Computed values

MgSb2 (space group Immm); r²SCAN+rVV10; calculated band-gap energy 0.00 eV
BiSiF7 (space group P21); r²SCAN; fluorine 2p occupation number per atom 5.6; occupied F 2p band centre relative to the VBM -2.36 eV
EuK2P4O12 (space group I-4); r²SCAN; Vzz(K) -2.18 ×10²¹ V/m²; EFG asymmetry parameter η at the K site 0.16; magnitude of the K quadrupole coupling constant 3.18 MHz; highest-frequency K NQR line 1.60 MHz; Vzz(Eu) 0.60 ×10²¹ V/m²; EFG asymmetry parameter η at the Eu site 0.00
KFePdO4 (space group P2/m); r²SCAN+U shifted to the HSE06 gap; n(589 nm, E ⊥ ab) 2.01; na(589 nm) 2.40; refractive index nb at 589 nm 2.46
Pd6NiTa2 (space group P4_2/mnm); r²SCAN; Vzz(Ta) 2.48 ×10²¹ V/m²; EFG asymmetry parameter η at the Ta site 0.23; magnitude of the Ta quadrupole coupling constant 190 MHz; highest-frequency Ta NQR line 40.6 MHz; Vzz(Ni) -6.03 ×10²¹ V/m²; EFG asymmetry parameter η at the Ni site 0.23
MoRhP (space group Pnma); r²SCAN; color coordinate L* 79; a* value -1; b* coordinate in CIELAB colour space 5; CIELAB chroma 5
TiNaRb2Cl6 (space group C2/m); r²SCAN+U+rVV10; volume 27.4 Å^3/atom
Sn3Ag2Te4 (space group C2/m), recoil-free γ-ray resonance absorption by tin-119; r²SCAN+rVV10; ⟨δ⟩ relative to CaSnO3 or SnO2 3.51 mm/s
Y4SiSb2 (space group I-42d); r²SCAN+rVV10; unsigned on-site spin magnetic moment (Y, w/ SOC) 0.19 Bohr magnetons; net spin magnetic moment including spin–orbit interaction 1.86 μB per formula unit
Sr2Ga5Sn (space group Cmcm); r²SCAN; calculated band-gap energy 0.00 eV
TaMgN2 (space group I4_1/amd); r²SCAN; rigidity modulus 192 GPa; Young's modulus (Y) 464 GPa; ν 0.21; density 9.53 g/cm³; bulk modulus B 261 GPa; universal anisotropy index A^U 0.15
MnMg2B6 (space group Pbam); r²SCAN; manganese 3d occupation number per atom 5.7; normalized first moment of the occupied Mn 3d projected density of states about EF -2.99 eV; boron 2p occupation number per atom 2.8; normalized first moment of the occupied B 2p projected density of states about EF -4.43 eV
Sr2CoPdO6 (space group P-1); r²SCAN+U; Vzz(Sr) -2.94 ×10²¹ V/m²; EFG asymmetry parameter η at the Sr site 0.43; magnitude of the Sr quadrupole coupling constant 21.7 MHz; highest-frequency Sr NQR line 3.56 MHz; Vzz(Co) 14.1 ×10²¹ V/m²; EFG asymmetry parameter η at the Co site 0.13
tetragonal Cu3YBa2O6; r²SCAN; oxygen 2p occupation number per atom 5.2; occupied O 2p band centre relative to the VBM -3.27 eV
Be2SrRb2H8 (space group R-3m); r²SCAN+rVV10 shifted to the HSE06 gap; direct optical absorption onset E_onset at 1 μm⁻¹ 5.66 eV; calculated offset of the absorption onset above the band gap 0.26 eV; direct optical absorption onset E_onset at 10 μm⁻¹ 5.69 eV; α at 589 nm (direct transitions only) 0.00 per μm; η_max of an ideal 0.5 μm thick solar cell (direct transitions only) 0.0 %
RbYSe2 (space group R-3m); r²SCAN+rVV10; electron DOS mass mde 1.4 m0; conduction band effective density of states Nc at room temperature 4e+19 per cm³; spacing of the two lowest CBs 2.25 eV; valence-band hole effective mass 0.73 m0; density of states effective mass of holes 1.5 m0; effective density of states in the valence band at room temperature 4.5e+19 per cm³
TiV3Al2 (space group P4/nmm); r²SCAN; plasma frequency 2.58 eV; rms Fermi velocity ⟨v_F²⟩^(1/2) 2.77 ×10⁵ m/s; figure of merit ρ0λ 22.5 ×10⁻¹⁶ Ω m²; lowest free-carrier plasma energy 0.51 eV; largest principal plasma frequency 3.14 eV; electrical resistivity times electron mean free path (ρ·λ) for transport along the best axis 15.3 ×10⁻¹⁶ Ω m²
Au2Ag2Sb (space group P4/mbm); r²SCAN; D(EF) 0.33 per eV per atom
SnSrF6 (space group R-3); r²SCAN; effective mass of conduction electrons within the a–b plane 0.66 m0; electron effective mass along the c axis 0.58 m0
BaBi2CoO2(PO4)2 (space group P21/c); r²SCAN+U; shortest P–O bond length 1.51 Å; shortest Co–O bond length 2.08 Å; shortest Bi–O bond length 2.23 Å; shortest Ba–O bond length 2.68 Å
CoMnGe (space group Ima2); r²SCAN; C11 199 GPa; C12 119 GPa; C13 120 GPa; C22 234 GPa; C23 86.7 GPa; C33 245 GPa
PbSrRb2Br6 (space group P2_1/c); r²SCAN+rVV10; energy above hull (E_hull) 27 meV per atom; cohesion energy 3.40 eV atom⁻¹; density 4.23 g/cm³; DFT+SOC formation energy -1.809 eV atom⁻¹
SnPO4 (space group P2_1/c); r²SCAN; conduction-band effective mass along the bc-plane normal 0.94 m0; electron effective mass along the c axis 1.5 m0; electron m* (∥ b) 6.7 m0
Y3CuGa3Si2 (space group P-62m); r²SCAN; worst-axis ρ0λ 25.8 ×10⁻¹⁶ Ω m²